1. GdLaPt4 (F-43m): PBE (remark: doubtful) average DOS within approximately ±0.2 eV of the Fermi level 0.388 states/eV per atom, spin polarization around the Fermi energy -13.93 %
2. YNi2P2 (I4/mmm): PBE average DOS within approximately ±0.2 eV of the Fermi level 0.316 states/eV per atom, direction-averaged Drude plasma frequency 4.089 eV, intraband plasma energy for polarisation parallel to the basal plane 3.903 eV, ωp ∥ c 4.437 eV, product of resistivity and electron mean free path, averaged over directions 15.54 10⁻¹⁶ Ω m², basal-plane ρλ 17.35 10⁻¹⁶ Ω m²
3. CoCrGe2 (P21): PBE average DOS within approximately ±0.2 eV of the Fermi level 0.715 states/eV per atom, spin polarization around the Fermi energy -17.00 %, largest on-site spin moment 0.855 μB
4. Pb2Ti2P3F3 (Pmmm): PBEsol average DOS within approximately ±0.2 eV of the Fermi level 0.478 states/eV per atom
5. NbTi3Si4 (Pmmm), +1.5% biaxial strain in the (001) plane, other dimensions held: PBEsol average DOS within approximately ±0.2 eV of the Fermi level 0.621 states/eV per atom, E_strain 5.445 meV atom⁻¹, mean in-plane stress σ∥ (positive = tensile) 4.157 GPa
6. Ti4Si3Ge (P2/m), +1% biaxial strain in the (001) plane, other dimensions held: PBEsol average DOS within approximately ±0.2 eV of the Fermi level 0.557 states/eV per atom
7. CdCu4S5 (R3m): PBEsol average DOS within approximately ±0.2 eV of the Fermi level 0.715 states/eV per atom
8. cubic perovskite SrNbO3 (Pm-3m): LAK average DOS within approximately ±0.2 eV of the Fermi level 0.253 states/eV per atom